Computed values

When hexagonal Ti<sub>3</sub>Ir<sub>2</sub>PdAl<sub>3</sub> (P-62m, No. 189) is calculated with BLYP, the density of states within about 0.2 eV of the Fermi level is 0.334 states/eV per atom.

We ran PBEsol+D3 on cubic Ca<sub>2</sub>CuGa (Fm-3m, No. 225) and found that its density of states within about 0.2 eV of the Fermi level is 0.628 states/eV per atom and its mean Fermi velocity is 5.935 10⁵ m/s.

We ran DFT-LDA on Hf2Nb2CN3 (Pmmm) and found that its density of states within about 0.2 eV of the Fermi level is 0.367 states/eV per atom.

When rhombohedral IrPtNiSi<sub>3</sub> (R3m, No. 160) is calculated with r2SCAN+rVV10, the density of states within about 0.2 eV of the Fermi level is 0.476 states/eV per atom.

We ran LDA (VWN) on trigonal MgIr<sub>2</sub>Sn<sub>2</sub> (P-3m1, No. 164) (biaxially strained by +1.5% in the (11-20) plane, cell otherwise fixed) and found that its density of states within about 0.2 eV of the Fermi level is 0.422 states/eV per atom.

We ran MS-PBEl on Sc2TiZn6 (P6/mmm) and found that its density of states within about 0.2 eV of the Fermi level is 0.551 states/eV per atom, its spin polarisation near the Fermi level is 2.21 % and its largest spin moment on one atom is 0.786 μB.

When Hf3TiCN3 (P3m1) is calculated with AM05, the density of states within about 0.2 eV of the Fermi level is 0.277 states/eV per atom.

We ran HSEsol on epsilon-FeSi-type nickel monosilicide (-1.2% uniaxial deformation along [111]) and found that its density of states within about 0.2 eV of the Fermi level is 0.237 states/eV per atom, its energy relative to the unstrained cell is 1.204 meV/atom and its uniaxial stress, positive in tension is -2.721 GPa.